DFT results

| Formula | Symmetry | Case | Theory | Remark | Result |
|---|---|---|---|---|---|
| HfZrSiGeO8 | I-4m2 | - | SevenNet-l3i5 (machine-learned potential) | - | elastic constant C44 81.21 GPa; highest zone-centre vibration of the computed cell 921.1 cm⁻¹; energy of mixing from HfZrSi2O8 and HfZrGe2O8 in the I-4m2 structure 5.869 meV/atom; Poisson's ratio (Hill average) 0.312; longitudinal speed of sound in a polycrystal 7.310 km/s; transverse speed of sound in a polycrystal 3.819 km/s |
| ordered W0.5Mo0.5Se2 | Pmma, orthorhombic | 2D sheet, 1 layer | HSE06@PBE | - | electron affinity 3.3 eV |
| (11-20)-oriented C2SiTa surface | R3m, rhombohedral | 8.0 Å film | PBE | doubtful: it includes the strain energy of another functional's geometry | surface energy 1.9 J/m² |
| Au2Mn | I4/mmm, tetragonal | neutral Au-on-Mn antisite (Au_Mn), 27-atom cell, Mn-rich | MACE-MPA-0 (machine-learned potential) | - | formation energy 0.9 eV |
| Hf5Zr | P-6m2, hexagonal | - | r²SCAN | - | density of states within about 0.2 eV of the Fermi level 0.667 states/eV per atom |
| GeMg3O8SiZn | P3m1, trigonal | - | PBEsol | - | bulk modulus 123 GPa |
| (1 0 0)-oriented As2Nb surface | C2/m, monoclinic | 12.2 Å film | AM05 | doubtful: it includes the strain energy of another functional's geometry | surface energy 1.6 J/m² |
| Pt3S2Se4 | C2/m | (010) surface, 5.6 Å film | PBEsol | - | surface energy 1.1 J/m² |
| (0 1 0)-oriented GeNiPdSi surface | Pmn21, orthorhombic | 11.1 Å film | PET-OMat-S (machine-learned potential) | - | surface energy 1.2 J/m² |
| Al5P2As3 | Cm | (010) surface, 7.9 Å film | PBEsol | - | ionization energy 5.5 eV |
| K3Na3O8Sb2 | P2, monoclinic | - | PBE | doubtful: it includes the strain energy of another functional's geometry | energy of mixing from K3SbO4 and Na3SbO4 in the P2/c structure 35.81 meV/atom |
| ordered MoS1.25Se0.75 | Pm, monoclinic | - | PBE+D3(BJ) | - | calculated widest gap near the Fermi level 0.694 eV; calculated gap between filled and empty levels 0.694 eV |
| TaGe2 | - | (0001) film, about 9 Å thick, with As for the outermost Ge | LDA | - | work function 4.7 eV |
| Mo5Ti2 | C2/m, monoclinic | - | PBE | - | density of states within about 0.2 eV of the Fermi level 0.837 states/eV per atom |
| LiCu2Cd | P63/mmc | (10-10) surface, 7.3 Å film | PET-MAD-S 1.6 (machine-learned potential) | - | surface energy 1.3 J/m² |
| AuBiCuSn | Pmm2, orthorhombic | - | LDA | - | density of states within about 0.4 eV of the Fermi level 0.408 states/eV per atom |
| Ag2LaNaZn2 | Cm, monoclinic | - | PET-OMAD-S (machine-learned potential) | without LO-TO splitting | highest zone-center phonon 173 cm⁻¹ |
| C4CaCd3O12 | P-1, triclinic | - | r²SCAN | - | formation energy -1.7 eV per atom |
| (1 0 0)-oriented As2Ga2In3P3 surface | Imm2, orthorhombic | 8.3 Å film | PBE | - | mean distance to the nearest neighbour 2.490 Å; distance between the film's outermost nuclei 7.111 Å; shortest distance between two atoms 2.354 Å |
| perovskite AlCTi3 | - | neutral C vacancy (V_C), 35-atom cell, from the pure elements | PET-OMAD-S (machine-learned potential) | - | formation energy 2.4 eV |
| Ge4OSSeTe | Pm, monoclinic | - | PBE | - | calculated band gap 0.4 eV |
| PdNi | R-3m | (11-20) surface, 6.6 Å film | LDA | - | work function 4.7 eV |
| Sc4In3N7 | C2/m | neutral Sc-on-In antisite (site 2 of 2), 28-atom cell | r²SCAN | - | calculated widest gap near the Fermi level 1.586 eV; calculated gap between filled and empty levels 1.586 eV |
| Pb7S6Se | C2/m | - | PBEsol | doubtful | hole mass (harmonic mean over directions) 0.123 m_e |
| Co2FeSi | Fm-3m | Ga substituting for Si, 1 in 8 | PBE | doubtful | density of states within about 0.4 eV of the Fermi level 0.663 states/eV per atom; spin polarisation near the Fermi level -40.23 % |
| TaMoSe4 | C2/m | sheet, 1 layer | PBE+D3(BJ) | - | formation energy -0.6 eV per atom |
| (1 0 0)-oriented ordered Ge0.5Si0.5O2 surface | Pmn21, orthorhombic | 7.0 Å film | HSE06@PBE | - | calculated smallest direct gap 2.921 eV |
| AgClCu2S3Te | Cm, monoclinic | - | PBE | - | density 4.628 g/cm³; mean distance to the nearest neighbour 2.363 Å; lattice constant a 8.192 Å; lattice constant b 7.764 Å; lattice constant c 5.657 Å; β of the conventional cell 99.76 ° |
| Hf3S3Se7Zr2 | P3m1, trigonal | neutral Se vacancy (V_Se) (site 2 of 7), 45-atom cell, from the pure elements | rVV10 | - | formation energy 3.0 eV |
| (0 0 1)-oriented ReTe2 surface | Pa-3, cubic | 9.8 Å film | PBE | - | calculated band gap 0.0 eV |
| (1 1 0)-oriented zinc-blende AlAs surface | - | 16.2 Å film | WC | doubtful: it includes the strain energy of another functional's geometry | surface energy 0.8 J/m² |
| C2Li2MgO6 | R-3, rhombohedral | - | r²SCAN | doubtful: it includes the strain energy of another functional's geometry | formation energy -2.1 eV per atom |